DFT results

Crystal  Symmetry  Theory  Result
Sc4Mg  I4/m  r2SCAN  interband part of Im ε(ω) at a photon energy of 3 eV 8.9; interband part of Im ε(ω) at a photon energy of 5 eV 3.4
Ca2LaYTe4  P2/m  r2SCAN+rVV10  interband part of Im ε(ω) at a photon energy of 3 eV 3.0; interband part of Im ε(ω) at a photon energy of 5 eV 9.0
CuAlOSe  P4/nmm  r2SCAN  interband part of Im ε(ω) at a photon energy of 3 eV 9.7; interband part of Im ε(ω) at a photon energy of 5 eV 6.3
TaNbRhIr  I-4m2  r2SCAN  interband part of Im ε(ω) at a photon energy of 3 eV 23; interband part of Im ε(ω) at a photon energy of 5 eV 12
Pd3InP  P1  r2SCAN  interband part of Im ε(ω) at a photon energy of 0.5 eV 60; interband part of Im ε(ω) at a photon energy of 0.75 eV 48; interband part of Im ε(ω) at a photon energy of 1 eV 42; interband part of Im ε(ω) at a photon energy of 1.25 eV 34; interband part of Im ε(ω) at a photon energy of 1.5 eV 26; interband part of Im ε(ω) at a photon energy of 2 eV 17
Rh4Ge3Si  Pm  r2SCAN  interband part of Im ε(ω) at a photon energy of 0.5 eV 20; interband part of Im ε(ω) at a photon energy of 0.75 eV 9.0; interband part of Im ε(ω) at a photon energy of 1 eV 8.0; interband part of Im ε(ω) at a photon energy of 1.25 eV 9.1; interband part of Im ε(ω) at a photon energy of 1.5 eV 10; interband part of Im ε(ω) at a photon energy of 2 eV 18
B2 YCd  -  r2SCAN  interband part of Im ε(ω) at a photon energy of 3 eV 12; interband part of Im ε(ω) at a photon energy of 5 eV 4.7
Yb3Ag2Al7  R-3m  r2SCAN  interband part of Im ε(ω) at a photon energy of 0.5 eV 89; interband part of Im ε(ω) at a photon energy of 0.75 eV 65; interband part of Im ε(ω) at a photon energy of 1 eV 35; interband part of Im ε(ω) at a photon energy of 1.25 eV 28; interband part of Im ε(ω) at a photon energy of 1.5 eV 24; interband part of Im ε(ω) at a photon energy of 2 eV 24
Y4PdAl  F-43m  r2SCAN  interband part of Im ε(ω) at a photon energy of 3 eV 9.4; interband part of Im ε(ω) at a photon energy of 5 eV 7.2
Ca3Ir4Si4  I-43m  r2SCAN  interband part of Im ε(ω) at a photon energy of 0.5 eV 95; interband part of Im ε(ω) at a photon energy of 0.75 eV 34; interband part of Im ε(ω) at a photon energy of 1 eV 19; interband part of Im ε(ω) at a photon energy of 1.25 eV 24; interband part of Im ε(ω) at a photon energy of 1.5 eV 19; interband part of Im ε(ω) at a photon energy of 2 eV 8.5
Cr2Ni9Ga  P4/mmm  r2SCAN  interband part of Im ε(ω) at a photon energy of 0.5 eV 88; interband part of Im ε(ω) at a photon energy of 0.75 eV 64; interband part of Im ε(ω) at a photon energy of 1 eV 52; interband part of Im ε(ω) at a photon energy of 1.25 eV 50; interband part of Im ε(ω) at a photon energy of 1.5 eV 49; interband part of Im ε(ω) at a photon energy of 2 eV 32
Li2TiTaIr2Ga2  P-4m2  r2SCAN  interband part of Im ε(ω) at a photon energy of 0.5 eV 10; interband part of Im ε(ω) at a photon energy of 0.75 eV 3.0; interband part of Im ε(ω) at a photon energy of 1 eV 0.92; interband part of Im ε(ω) at a photon energy of 1.25 eV 0.69; interband part of Im ε(ω) at a photon energy of 1.5 eV 1.5; interband part of Im ε(ω) at a photon energy of 2 eV 15
TmPdAs  Pnma  r2SCAN  interband part of Im ε(ω) at a photon energy of 0.5 eV 6.8; interband part of Im ε(ω) at a photon energy of 0.75 eV 5.1; interband part of Im ε(ω) at a photon energy of 1 eV 12; interband part of Im ε(ω) at a photon energy of 1.25 eV 12; interband part of Im ε(ω) at a photon energy of 1.5 eV 12; interband part of Im ε(ω) at a photon energy of 2 eV 18
BaTeSe  Imm2  r2SCAN+rVV10  interband part of Im ε(ω) at a photon energy of 3 eV 12; interband part of Im ε(ω) at a photon energy of 5 eV 6.8
NiCuAl2  Fm-3m  r2SCAN  interband part of Im ε(ω) at a photon energy of 3 eV 12; interband part of Im ε(ω) at a photon energy of 5 eV 11
Ta6Cu8Be15  Fm-3m  r2SCAN  interband part of Im ε(ω) at a photon energy of 3 eV 17; interband part of Im ε(ω) at a photon energy of 5 eV 7.7
NiBi3  Pnma  r2SCAN+rVV10  interband part of Im ε(ω) at a photon energy of 0.5 eV 93; interband part of Im ε(ω) at a photon energy of 0.75 eV 62; interband part of Im ε(ω) at a photon energy of 1 eV 50; interband part of Im ε(ω) at a photon energy of 1.25 eV 34; interband part of Im ε(ω) at a photon energy of 1.5 eV 28; interband part of Im ε(ω) at a photon energy of 2 eV 25
Sc5Cu2Sb  I4/mcm  r2SCAN  interband part of Im ε(ω) at a photon energy of 0.5 eV 59; interband part of Im ε(ω) at a photon energy of 0.75 eV 52; interband part of Im ε(ω) at a photon energy of 1 eV 40; interband part of Im ε(ω) at a photon energy of 1.25 eV 25; interband part of Im ε(ω) at a photon energy of 1.5 eV 19; interband part of Im ε(ω) at a photon energy of 2 eV 11
Sc6PTe3Se2  C2/m  r2SCAN  interband part of Im ε(ω) at a photon energy of 0.5 eV 34; interband part of Im ε(ω) at a photon energy of 0.75 eV 20; interband part of Im ε(ω) at a photon energy of 1 eV 17; interband part of Im ε(ω) at a photon energy of 1.25 eV 13; interband part of Im ε(ω) at a photon energy of 1.5 eV 14; interband part of Im ε(ω) at a photon energy of 2 eV 6.5
LaPdGeSi2  I4mm  r2SCAN  interband part of Im ε(ω) at a photon energy of 3 eV 19; interband part of Im ε(ω) at a photon energy of 5 eV 7.0
RhPd3Cu12  P4/mmm  r2SCAN  interband part of Im ε(ω) at a photon energy of 3 eV 11; interband part of Im ε(ω) at a photon energy of 5 eV 5.8
HfCuGa2  Cmcm  r2SCAN  interband part of Im ε(ω) at a photon energy of 3 eV 18; interband part of Im ε(ω) at a photon energy of 5 eV 14
Sc2Fe3Pt  P63/mmc  r2SCAN  interband part of Im ε(ω) at a photon energy of 0.5 eV 53; interband part of Im ε(ω) at a photon energy of 0.75 eV 67; interband part of Im ε(ω) at a photon energy of 1 eV 53; interband part of Im ε(ω) at a photon energy of 1.25 eV 37; interband part of Im ε(ω) at a photon energy of 1.5 eV 29; interband part of Im ε(ω) at a photon energy of 2 eV 18
TaPdSe5  Cmcm  r2SCAN+rVV10  interband part of Im ε(ω) at a photon energy of 0.5 eV 26; interband part of Im ε(ω) at a photon energy of 0.75 eV 29; interband part of Im ε(ω) at a photon energy of 1 eV 23; interband part of Im ε(ω) at a photon energy of 1.25 eV 17; interband part of Im ε(ω) at a photon energy of 1.5 eV 15; interband part of Im ε(ω) at a photon energy of 2 eV 12
CeHf2N4  Cmcm  r2SCAN  interband part of Im ε(ω) at a photon energy of 0.5 eV 0.01; interband part of Im ε(ω) at a photon energy of 0.75 eV 0.17; interband part of Im ε(ω) at a photon energy of 1 eV 1.2; interband part of Im ε(ω) at a photon energy of 1.25 eV 4.7; interband part of Im ε(ω) at a photon energy of 1.5 eV 7.4; interband part of Im ε(ω) at a photon energy of 2 eV 14
Ag4In3Sn  Pmm2  r2SCAN  interband part of Im ε(ω) at a photon energy of 0.5 eV 136; interband part of Im ε(ω) at a photon energy of 0.75 eV 80; interband part of Im ε(ω) at a photon energy of 1 eV 57; interband part of Im ε(ω) at a photon energy of 1.25 eV 37; interband part of Im ε(ω) at a photon energy of 1.5 eV 31; interband part of Im ε(ω) at a photon energy of 2 eV 22
BaRh4Si4  I4/m  r2SCAN  interband part of Im ε(ω) at a photon energy of 3 eV 9.2; interband part of Im ε(ω) at a photon energy of 5 eV 6.7
Ta5GaP2  I4/mcm  r2SCAN  interband part of Im ε(ω) at a photon energy of 0.5 eV 78; interband part of Im ε(ω) at a photon energy of 0.75 eV 48; interband part of Im ε(ω) at a photon energy of 1 eV 36; interband part of Im ε(ω) at a photon energy of 1.25 eV 26; interband part of Im ε(ω) at a photon energy of 1.5 eV 25; interband part of Im ε(ω) at a photon energy of 2 eV 22
Ti6IrSe2  P-62m  r2SCAN  interband part of Im ε(ω) at a photon energy of 3 eV 17; interband part of Im ε(ω) at a photon energy of 5 eV 7.5
YAgP2  P4/nmm  r2SCAN  interband part of Im ε(ω) at a photon energy of 0.5 eV 15; interband part of Im ε(ω) at a photon energy of 0.75 eV 19; interband part of Im ε(ω) at a photon energy of 1 eV 13; interband part of Im ε(ω) at a photon energy of 1.25 eV 11; interband part of Im ε(ω) at a photon energy of 1.5 eV 9.3; interband part of Im ε(ω) at a photon energy of 2 eV 9.7
Hf6SnC  R-3  r2SCAN  interband part of Im ε(ω) at a photon energy of 0.5 eV 40; interband part of Im ε(ω) at a photon energy of 0.75 eV 42; interband part of Im ε(ω) at a photon energy of 1 eV 33; interband part of Im ε(ω) at a photon energy of 1.25 eV 25; interband part of Im ε(ω) at a photon energy of 1.5 eV 21; interband part of Im ε(ω) at a photon energy of 2 eV 21
CaLa6Te8  Fm-3m  r2SCAN+rVV10  interband part of Im ε(ω) at a photon energy of 0.5 eV 0.73; interband part of Im ε(ω) at a photon energy of 0.75 eV 0.92; interband part of Im ε(ω) at a photon energy of 1 eV 3.9; interband part of Im ε(ω) at a photon energy of 1.25 eV 2.2; interband part of Im ε(ω) at a photon energy of 1.5 eV 1.9; interband part of Im ε(ω) at a photon energy of 2 eV 2.2